First-principles data

* TiFe<sub>2</sub>Pd<sub>6</sub> [Fmmm]: r2SCAN meta-GGA shortest Fe–Pd distance 2.59 Å, shortest Ti–Pd distance 2.60 Å
* Zr5Ti2In5 [C2/m]: r2SCAN meta-GGA Zr 4d projected DOS at the Fermi level (states/eV per Zr atom) 0.63, Ti 3d projected DOS at the Fermi level (states/eV per Ti atom) 0.73, In 5s projected DOS at the Fermi level (states/eV per In atom) 0.014, In 5p projected DOS at the Fermi level (states/eV per In atom) 0.17
* Sc<sub>2</sub>Ni [Pnma]: r2SCAN meta-GGA average imaginary part of the interband relative permittivity (800–2500 nm) 29
* Mg<sub>2</sub>Pd<sub>9</sub>Au [P4/mmm]: r2SCAN meta-GGA mean Bader charge on magnesium atoms 1.62 e, mean Bader charge on palladium atoms -0.34 e, mean Bader charge on gold atoms -0.15 e
* Cs2Ag2ThS4 [C2/m]: r2SCAN+rVV10 EFG V<sub>zz</sub> (Cs) -6.94 ×10²¹ V/m², electric field gradient asymmetry η at the cesium nucleus 0.12, unsigned quadrupole coupling constant (QCC) of Cs 0.575 MHz, highest Cs NQR frequency 0.123 MHz, EFG V<sub>zz</sub> (Ag) -1.76 ×10²¹ V/m², electric field gradient asymmetry η at the silver nucleus 0.38
* Cs2TcBrCl5 [I4mm]: r2SCAN+rVV10 m<sub>e</sub>* (∥ ab) 3.2 m_0
* Cu<sub>4</sub>P<sub>3</sub>Se<sub>4</sub> [P-1]: r2SCAN meta-GGA Cu 3d electron count per atom (filled states) 9.8, VBM-referenced center of mass of the occupied Cu 3d partial DOS -2.39 eV, P 3p electron count per atom (filled states) 3.3, Se 4p electron count per atom (filled states) 4.6, VBM-referenced center of mass of the occupied Se 4p partial DOS -3.69 eV
* ZnPtSbO<sub>6</sub> [P-31c]: r2SCAN meta-GGA stiffness matrix element C<sub>11</sub> 302 GPa, stiffness matrix element C<sub>12</sub> 152 GPa, stiffness matrix element C<sub>13</sub> 95.8 GPa, stiffness matrix element C<sub>33</sub> 161 GPa, stiffness matrix element C<sub>44</sub> 45.0 GPa, stiffness matrix element C<sub>15</sub> -22.9 GPa
* KPb<sub>2</sub>LaBr<sub>8</sub> [P2/m]: r2SCAN+rVV10 mean Bader basin volume V<sub>Bader</sub> of K 21.3 Å3, mean Bader basin volume V<sub>Bader</sub> of Pb 25.9 Å3, mean Bader basin volume V<sub>Bader</sub> of La 21.9 Å3, mean Bader basin volume V<sub>Bader</sub> of Br 42.6 Å3
* KGeClF<sub>2</sub> [P2<sub>1</sub>/m]: HSE06 hybrid DFT theoretical E<sub>g</sub> (direct) 4.71 eV, theoretical band-gap energy (incl. SOC) 4.66 eV
* Cs<sub>2</sub>AgGdBr<sub>6</sub> [Fm-3m]: r2SCAN+rVV10 EFG V<sub>zz</sub> (Cs) 0.00 ×10²¹ V/m², EFG V<sub>zz</sub> (Ag) 0.00 ×10²¹ V/m², EFG V<sub>zz</sub> (Gd) 0.00 ×10²¹ V/m², EFG V<sub>zz</sub> (Br) 12.2 ×10²¹ V/m², electric field gradient asymmetry η at the bromine nucleus 0.00, unsigned quadrupole coupling constant (QCC) of Br 91.0 MHz
* LiFeAlF<sub>6</sub> [P4<sub>2</sub>nm]: r2SCAN+U shifted to the HSE06 gap refractive index extrapolated to infinite wavelength 1.44, high-frequency dielectric constant ε<sub>∞</sub> 2.08, optical constant n at 589 nm 1.45, Δn(λ → ∞) 0.014, double refraction for 589 nm light 0.015, V-number 98
* SrYbCd2Bi4 [I4mm]: r2SCAN+rVV10 EFG V<sub>zz</sub> (Sr) 1.35 ×10²¹ V/m², electric field gradient asymmetry η at the strontium nucleus 0.00, unsigned quadrupole coupling constant (QCC) of Sr 9.92 MHz, highest Sr NQR frequency 1.65 MHz, EFG V<sub>zz</sub> (Cd) -2.39 ×10²¹ V/m², electric field gradient asymmetry η at the cadmium nucleus 0.13
* Ni<sub>3</sub>Pd<sub>3</sub>Ge<sub>2</sub>Si [P-62m]: r2SCAN meta-GGA width of the hyperbolic region 0.00 eV, average imaginary part of the interband relative permittivity (800–2500 nm) 30
* La<sub>3</sub>Bi<sub>7</sub> [Cmmm]: r2SCAN+rVV10 mean Bader basin volume V<sub>Bader</sub> of La 24.5 Å3, mean Bader basin volume V<sub>Bader</sub> of Bi 34.4 Å3
* Pd5SbAs [P4/mmm]: r2SCAN meta-GGA imaginary part of the interband dielectric function at 0.5 eV 48, imaginary part of the interband dielectric function at 0.75 eV 26, imaginary part of the interband dielectric function at 1 eV 23, imaginary part of the interband dielectric function at 1.25 eV 21, imaginary part of the interband dielectric function at 1.5 eV 21, imaginary part of the interband dielectric function at 2 eV 20
* dysprosium platinum phosphide (DyPt8P2) [#12]: r2SCAN meta-GGA reflectance at 450 nm 53 %, reflectance at 550 nm 56 %, reflectance at 633 nm 58 %, reflectance at 650 nm 59 %
* C<sub>13</sub>H<sub>15</sub>ClN<sub>2</sub>O [P2<sub>1</sub>]: r2SCAN+rVV10 electron effective mass 3.50 m_0
* MgBi [C2/m]: r2SCAN+rVV10 shortest Mg–Bi distance 3.00 Å
* K<sub>2</sub>HgPt(CN)<sub>6</sub>·2H<sub>2</sub>O [P2<sub>1</sub>/c]: r2SCAN+rVV10 shifted to the HSE06 gap b-axis refractive index at 589 nm 1.70, n(589 nm) nearly ⊥ ab 1.75, refractive index for 589 nm light polarised at an angle of 7° to the a-axis 1.87
* CeTiGe [I4/mmm]: r2SCAN meta-GGA mean Bader basin volume V<sub>Bader</sub> of Ce 24.3 Å3, mean Bader basin volume V<sub>Bader</sub> of Ti 15.3 Å3, mean Bader basin volume V<sub>Bader</sub> of Ge 29.1 Å3
* LaRhBi2 [C2/c]: r2SCAN+rVV10 imaginary part of the interband dielectric function at 3 eV 15, imaginary part of the interband dielectric function at 5 eV 9.0
* Na<sub>2</sub>ErYTe<sub>4</sub> [P2/m]: r2SCAN+rVV10 shortest Er–Te distance 3.06 Å, shortest Y–Te distance 3.08 Å, shortest Na–Te distance 3.19 Å
* CoRhIr<sub>2</sub> [I-4m2]: r2SCAN meta-GGA Co 3d projected DOS at the Fermi level (states/eV per Co atom) 1.27, Rh 4d projected DOS at the Fermi level (states/eV per Rh atom) 0.79, Ir 5d projected DOS at the Fermi level (states/eV per Ir atom) 0.69
* Na<sub>3</sub>PtSc<sub>3</sub>O<sub>8</sub> [R-3m]: r2SCAN meta-GGA electron effective mass 0.94 m_0
* VTe<sub>2</sub> (vanadium ditelluride) [C2/m]: r2SCAN meta-GGA T<sub>MF</sub> 613 K, paramagnetic Curie temperature θ<sub>p</sub> 613 K, energy width of the spin-wave spectrum 439 meV
* Ca<sub>2</sub>Ag [P-62m]: r2SCAN meta-GGA formation enthalpy -0.21 eV/atom
* CsBiO<sub>2</sub> [C2/c]: r2SCAN shifted to the HSE06 gap b-axis refractive index at 589 nm 1.93, n(589 nm) nearly ⊥ bc 1.98, refractive index at 589 nm at 5° to the c axis 2.11
* Ac<sub>3</sub>AgSiS<sub>7</sub> [P6<sub>3</sub>]: r2SCAN meta-GGA mean Bader charge on silver atoms 0.25 e, mean Bader charge on actinium atoms 2.11 e, mean Bader charge on silicon atoms 2.71 e, mean Bader charge on sulfur atoms -1.33 e
* Y<sub>7</sub>FeBr<sub>12</sub> [P-1]: r2SCAN+rVV10 net magnetization 0.05 μ_B/atom
* La<sub>2</sub>Pt<sub>2</sub>Ag [P4/mbm]: r2SCAN meta-GGA stiffness matrix element C<sub>11</sub> 102 GPa, stiffness matrix element C<sub>12</sub> 79.3 GPa, stiffness matrix element C<sub>13</sub> 68.9 GPa, stiffness matrix element C<sub>33</sub> 134 GPa, stiffness matrix element C<sub>44</sub> 29.0 GPa, stiffness matrix element C<sub>66</sub> 29.0 GPa
* C<sub>6</sub>H<sub>11</sub>NO<sub>2</sub> [P-1]: r2SCAN+rVV10 shifted to the HSE06 gap refractive index extrapolated to infinite wavelength 1.62, high-frequency dielectric constant ε<sub>∞</sub> 2.61, optical constant n at 589 nm 1.63, Δn(λ → ∞) 0.103, double refraction for 589 nm light 0.109, V-number 68